First-principles data

crystal	space group	case	method	remark	result
1T-palladium diselenide	-	[0001]–[1-100] shear strain: +2.4%	DFT-r2SCAN	-	mean NN distance 2.526 Å; minimum first-shell distance around Pd 2.526 Å; maximum distance from Pd to its first-shell neighbors 2.528 Å
AgCoCuNi	No. 25	+1% strain along [001], no Poisson relaxation	DFT-PBEsol	-	mean NN distance 2.516 Å; minimum first-shell distance around Cu 2.564 Å; maximum distance from Cu to its first-shell neighbors 2.598 Å
Ge3SeTe2	No. 59	under biaxial strain of +2% in the (100) plane, other dimensions fixed	DFT-HSE06	-	mean NN distance 2.692 Å; minimum first-shell distance around Ge 2.487 Å; maximum distance from Ge to its first-shell neighbors 3.346 Å
Cu3Au-type Ni3Pt	-	under biaxial strain of +2% in the (111) plane, other dimensions fixed	DFT-PBEsol	-	mean NN distance 2.562 Å; minimum first-shell distance around Pt 2.562 Å; maximum distance from Pt to its first-shell neighbors 2.596 Å
Cd2MnN4P	No. 38	in the Zn2MnPN4 lattice	DFT-PBEsol	-	mean NN distance 1.765 Å; Cd-site bond length averaged over the 4 nearest neighbours 2.084 Å
V2NiRh	Cmcm	+3% uniaxial strain along [100], other dimensions held	DFT-r2SCAN	-	mean NN distance 2.506 Å; minimum first-shell distance around V 2.409 Å; maximum distance from V to its first-shell neighbors 2.681 Å
Br6Rb2Ta	No. 225	in the K2TaBr6 lattice	DFT-r2SCAN	-	mean NN distance 2.814 Å; Rb-site bond length averaged over the 12 nearest neighbours 3.704 Å
C5Hf4Ti	No. 166	in the Ta4TiC5 lattice	DFT-r2SCAN	-	mean NN distance 2.212 Å; Hf-site bond length averaged over the 6 nearest neighbours 2.235 Å
niobium pentoxide	No. 55	-	DFT-r2SCAN	doubtful	mean NN distance 1.848 Å; unit cell dimension a 5.564 Å; lattice parameter b 12.18 Å
Hf2S2Se8Sn3	No. 156	under biaxial strain of +4.5% in the (0001) plane, other dimensions fixed	HSE06+D3	-	mean NN distance 2.694 Å; minimum first-shell distance around Sn 2.643 Å; maximum distance from Sn to its first-shell neighbors 2.731 Å
As2CaCu2Mg	No. 164	in the CaMgCu2P2 lattice	DFT-r2SCAN	-	mean NN distance 2.488 Å; As-site bond length averaged over the 3 nearest neighbours 2.309 Å
F6FeGaIn	No. 5	-	DFT-HSE06	doubtful: two programs disagree under PBEsol	mean NN distance 2.024 Å; unit cell dimension c 5.999 Å